DFT results

WC predicts that Cu₃NbSeTe₃ (space group R3m) has a directional harmonic mean hole mass ⟨1/mh*⟩⁻¹ of 0.360 mₑ.
vdW-DF-cx predicts that Cl (space group Cmce) (1.5 GPa) (remark: doubtful) has a directional harmonic mean hole mass ⟨1/mh*⟩⁻¹ of 2.942 mₑ.
r2SCAN+D3(BJ) gives ordered GaTeCl₀.₅Br₀.₅ (space group P1̄) (P1̄-ordered, unlike-pair fraction 50%) a directional harmonic mean hole mass ⟨1/mh*⟩⁻¹ of 0.521 mₑ and an energy relative to the ordered Cm structure of 0.294 meV per atom.
LDA predicts that a 2D slab of ordered GeSe₀.₅Te₀.₅ (uniaxial Δa/a0 = +3% at fixed transverse dimensions, with a the shortest lattice vector) (remark: doubtful) has a directional harmonic mean hole mass ⟨1/mh*⟩⁻¹ of 0.177 mₑ.
r²SCAN gives ordered Rb₁.₅K₀.₅CuSb (space group Pm) (-3.6% [100] uniaxial strain) (remark: doubtful) a directional harmonic mean hole mass ⟨1/mh*⟩⁻¹ of 1.948 mₑ.
SCAN gives KTlZn₂As₂ (space group P3̄m1) (using the KTlZn₂P₂ cell parameters) a directional harmonic mean hole mass ⟨1/mh*⟩⁻¹ of 0.153 mₑ.
r²SCAN predicts that Sr₂LuBiO₆ (space group C2/m) ((010) in-plane biaxial strain of -1.6%) (remark: doubtful) has a directional harmonic mean hole mass ⟨1/mh*⟩⁻¹ of 1.459 mₑ.
revTPSS gives NaLiBeGeSe₄ (space group I4̄) (-1% [001] uniaxial strain) a directional harmonic mean hole mass ⟨1/mh*⟩⁻¹ of 0.663 mₑ, an energy difference ΔE with respect to the unstrained lattice of 0.144 meV per atom and a tension-positive uniaxial stress of -0.128 GPa.
r²SCAN gives Ba₅N₄ (space group Cmce) a directional harmonic mean hole mass ⟨1/mh*⟩⁻¹ of 0.621 mₑ.
rev-vdW-DF2 gives GeAs4S7 (space group P-3m1) (remark: doubtful) a directional harmonic mean hole mass ⟨1/mh*⟩⁻¹ of 0.479 mₑ.
r²SCAN predicts that Y₂CdS₄ (space group Fd3̄m) (using the Sc₂CdS₄ cell parameters) has a directional harmonic mean hole mass ⟨1/mh*⟩⁻¹ of 0.523 mₑ.
r²SCAN predicts that Cd₅Be₂Se₂Te₅ (space group R3m) has a directional harmonic mean hole mass ⟨1/mh*⟩⁻¹ of 0.320 mₑ.
r2SCAN+D4 predicts that Mg₄CdZnS₆ (space group P2/m) (8 GPa) has a directional harmonic mean hole mass ⟨1/mh*⟩⁻¹ of 0.720 mₑ.
GGA-PBEsol gives Ga₄Al₃P₆As (space group R3m) ((101̄0) in-plane biaxial strain of +0.5%) a directional harmonic mean hole mass ⟨1/mh*⟩⁻¹ of 0.324 mₑ, an energy difference ΔE with respect to the unstrained lattice of 0.488 meV per atom and an avg. in-plane stress (+ = tension) of 0.842 GPa.
r2SCAN+D3(BJ) gives PCl₂ (space group P1̄) a directional harmonic mean hole mass ⟨1/mh*⟩⁻¹ of 1.330 mₑ.
WC predicts that LiSr₂AuO₄ (space group P4/mmm) ((001) in-plane biaxial strain of -2%) has a directional harmonic mean hole mass ⟨1/mh*⟩⁻¹ of 1.274 mₑ.